{"formula": "Au5CuNi3", "sg": "Fmm2", "xc": "SevenNet-0 (machine-learned potential)", "remark": "doubtful: it relaxed to a cell whose proportions differ from the given one's by over 8%", "bulk modulus K [GPa]": 148}
{"formula": "GaAl₂B₂As₅", "sg": "R3m", "case": "Pb on the Ga site, substitution level 1/4", "xc": "TASK", "remark": "doubtful: the moment doesn't fit the electron count, so bands are partly filled on this k-mesh", "total spin moment m_s of the cell [μ_B]": 0.664, "highest spin magnetic moment among all atomic sites [μ_B]": 0.119}
{"formula": "NbVCo₂Ge₂", "sg": "Pm", "case": "Fe on the Co site (site 1 of 8), substitution level 1/16", "xc": "DFT (PBEsol)", "remark": "doubtful", "total spin moment m_s of the cell [μ_B]": 0.298, "highest spin magnetic moment among all atomic sites [μ_B]": 0.127}
{"formula": "MgNi₂Si₂", "case": "(100) film, thickness t ≈ 11 Å (ordered-cell indices), Cd substitution at the outermost Mg sites", "xc": "DFT (PBEsol)", "density of states within about 0.2 eV of the Fermi energy [states/eV per atom]": 0.446}
{"formula": "Sn₃Ge₂C₃", "sg": "R3m", "xc": "MACE-MPA-0 (machine-learned potential)", "ΔH_f [eV/atom]": 0.7}
{"formula": "In₃Ga₃Al₄P₆Sb₄", "sg": "Cm", "xc": "r2SCAN meta-GGA", "ΔH_f [eV/atom]": -0.3}
{"formula": "Ca2RuAlO6", "sg": "Fm-3m", "xc": "LDA (VWN)", "remark": "not the ground state", "density of states within about 0.4 eV of the Fermi energy [states/eV per atom]": 0.471, "spin polarization near the Fermi level [%]": -0.87, "highest spin magnetic moment among all atomic sites [μ_B]": 0.533}
{"formula": "Al₃B₂P₅", "sg": "R3m", "case": "neutral B interstitial, 30 atoms per supercell", "xc": "AM05", "remark": "doubtful", "total spin moment m_s of the cell [μ_B]": 0.498, "highest spin magnetic moment among all atomic sites [μ_B]": 0.062}
{"formula": "Rb₃O₄F(100) surface", "sg": "I4/mmm", "case": "8.1 Å thick film", "xc": "r2SCAN meta-GGA", "mean nearest-neighbor separation [angstrom]": 2.008, "geometric slab thickness excluding atomic radii [angstrom]": 6.281, "shortest interatomic distance d_min [angstrom]": 1.307}
{"formula": "La₃Co₂Ni₄", "sg": "C2/m", "case": "Ba on the La site (site 2 of 2), substitution level 1/9", "xc": "GAM", "density of states within about 0.4 eV of the Fermi energy [states/eV per atom]": 1.032}
{"formula": "ZrV2Ga4", "sg": "I4/mmm", "xc": "PET-OMat-S (machine-learned potential)", "volume per atom [Å³ per atom]": 16}
{"formula": "layered perovskite Sr₂TiO₄(001) surface", "case": "6.3 Å thick film", "xc": "TPSS", "CBM depth below vacuum [eV]": 1.9}
{"formula": "Ba₄Se₂IBr", "sg": "P2/m", "case": "S on the Se site (site 2 of 2), substitution level 1/8", "xc": "HSE06 hybrid DFT", "energy of substitution [eV]": -0.1}
{"formula": "LaTiGe(100) surface", "sg": "P4/nmm", "case": "4.1 Å thick film", "xc": "DFT (PBEsol)", "mean nearest-neighbor separation [angstrom]": 2.734, "geometric slab thickness excluding atomic radii [angstrom]": 2.457, "shortest interatomic distance d_min [angstrom]": 2.627}
{"formula": "Mg₅CdS₆(010) surface", "sg": "C2/m", "case": "16.6 Å thick film", "xc": "HSE12", "calculated smallest valence-to-conduction band gap at the same k-point [eV]": 2.702}
{"formula": "LaRhGa", "case": "(10-10) film, roughly 12 angstroms thick, using the ordered phase's crystallographic axes", "xc": "r2SCAN meta-GGA", "E_vac − E_F [eV]": 2.5}
{"formula": "Sr₅Au₄Ge(101) surface", "sg": "P4/mmm", "case": "11.0 Å thick film", "xc": "HSE06 hybrid DFT", "E_vac − E_F [eV]": 3.1}
{"formula": "ZrTi₃Au₄In₈", "sg": "I4/mmm", "xc": "SOGGA", "density of states within about 0.4 eV of the Fermi energy [states/eV per atom]": 0.500, "mixing energy relative to TiAuIn₂ and ZrAuIn₂ in the P4/mmm structure [meV/atom]": 4.248}
{"formula": "PdNb₂S₆", "sg": "C2/m", "case": "Te on the S site (site 2 of 3), substitution level 1/18", "xc": "r2SCAN+D3(BJ)-ATM", "density of states within about 0.4 eV of the Fermi energy [states/eV per atom]": 0.143}
{"formula": "Zr₈Al₄CN₃", "sg": "P-3m1", "case": "Si on the Al site (site 2 of 2), substitution level 1/12", "xc": "r2SCAN+SOC", "density of states within about 0.4 eV of the Fermi energy [states/eV per atom]": 0.357}
{"formula": "Nb₆VPd", "sg": "I4/mmm", "case": "Ta on the vanadium site, substitution level 1/4", "xc": "PET-OMat-S (machine-learned potential)", "energy of substitution [eV]": -0.2}
{"formula": "Cd₅ZnS₄TeSe", "sg": "Pm", "xc": "DFT (PBEsol)", "calculated bandgap [eV]": 0.3}
{"formula": "SrFe2NAs", "sg": "Cmcm", "case": "(100) surface, 5.8 Å film", "xc": "DFT (PBEsol)", "mean nearest-neighbor separation [angstrom]": 2.032, "geometric slab thickness excluding atomic radii [angstrom]": 3.981, "shortest interatomic distance d_min [angstrom]": 1.685}
{"formula": "Mn₆B₂Si", "sg": "Immm", "case": "neutral Si-site vacancy (10-fold site), 36 atoms per supercell", "xc": "HSE12", "density of states within about 0.4 eV of the Fermi energy [states/eV per atom]": 0.311, "spin polarization near the Fermi level [%]": -12.21, "total spin moment m_s of the cell [μ_B]": 73.99, "highest spin magnetic moment among all atomic sites [μ_B]": 3.438}